Simulation summary

Crystal  Symmetry  Case  Theory  Ionization energy [eV]
Pb5S4Se  I4/m  (001) surface plane, 11.9 Å thick  HSE12  5.1